At the DFT-PBEsol level, Sn₂Ge₇Si₃ (No. 8) shows a bulk modulus B of 66 GPa. At the DFT-HSE06 level, BeCd₃TeSe₃ (No. 160) shows a bulk modulus B of 53 GPa. According to SevenNet-l3i5 (machine-learned potential), DyCuSb₂ (No. 129) has a bulk modulus B of 72 GPa. According to PET-OMAD-S (machine-learned potential), CuIn₂Sn₂ (No. 15) has a bulk modulus B of 52 GPa. At the DFT-PBEsol level, Hf₃TaNi₂ (No. 42) shows a bulk modulus B of 164 GPa. According to SevenNet-0 (machine-learned potential), VCr₂Rh₅ (No. 139) has a bulk modulus B of 238 GPa. As measured, Fe (bcc, Im-3m) has a bulk modulus of 173 GPa. At the MACE-MPA-0 (machine-learned potential) level, Fe (No. 225) shows a bulk modulus B of 64 GPa. According to PET-OMAD-S (machine-learned potential), Cd2HgSe2Te (Imm2) has a bulk modulus B of 47 GPa. At the DFT-r2SCAN level, Y₃ScGa₂Se₆ (No. 8) shows a bulk modulus B of 53 GPa. At the MACE-MPA-0 (machine-learned potential) level, AlNbO₄ (No. 3) shows a bulk modulus B of 18 GPa. According to DFT-r2SCAN, Ca₆SiGeN₆ (No. 146) has a bulk modulus B of 87 GPa. According to DFT-PBEsol, Ca8Mg2Rh (C2/m) has a bulk modulus B of 24 GPa. According to DFT-PBEsol, RbNa₂Bi (No. 59) has a bulk modulus B of 11 GPa. At the MACE-MPA-0 (machine-learned potential) level, Y₂Sc₂CSn₂ (No. 139) shows a bulk modulus B of 77 GPa. At the DFT-HSE06 level, Ti₄CoIr₃As₄ (No. 215) shows a bulk modulus B of 193 GPa. According to BEEF-vdW, SrRu2GeP (I4mm) has a bulk modulus B of 76 GPa. According to MACE-MPA-0 (machine-learned potential), ordered InAs₀.₂₅Sb₀.₇₅ (No. 121) has a bulk modulus B of 43 GPa. According to DFT-PBEsol, WPd₂ (No. 139) has a bulk modulus B of 242 GPa. According to DFT-r2SCAN, FeIr₃Zn₂ (No. 65) has a bulk modulus B of 242 GPa. According to MACE-MPA-0 (machine-learned potential), Cd₂Zn₂S₃Se (No. 8) has a bulk modulus B of 55 GPa. According to PET-OMat-S (machine-learned potential), Pt₄Pd₃Sb (No. 139) has a bulk modulus B of 184 GPa. According to DFT-PBEsol, Ba₂Y₂Ge₂O (No. 139) has a bulk modulus B of 48 GPa. At the MACE-MPA-0 (machine-learned potential) level, BaGe3 (I4/mmm) shows a bulk modulus B of 45 GPa. According to DFT-r2SCAN, NaLiMnIBr3 (P1) has a bulk modulus B of 7 GPa. According to DFT-PBEsol, Mn₃Sb₂ (No. 166) has a bulk modulus B of 128 GPa. According to DFT-r2SCAN, Ag₂Rh₂Pt₅ (No. 44) has a bulk modulus B of 219 GPa. At the DFT-r2SCAN level, Rh3InGaS2 (R-3m) shows a bulk modulus B of 121 GPa. At the EAM (force field) level, Zr₃Fe (No. 123) shows a bulk modulus B of 114 GPa. According to DFT-PBEsol, Cs2TaI6 (Fm-3m) has a bulk modulus B of 12 GPa. According to PET-OMAD-S (machine-learned potential), SrAu₄ZnIn (No. 119) has a bulk modulus B of 93 GPa. At the DFT-PBEsol level, Sc₃RhGaAl₂SnGe (No. 6) shows a bulk modulus B of 103 GPa. At the PET-OMat-S (machine-learned potential) level, Y₂SnN (No. 194) shows a bulk modulus B of 90 GPa.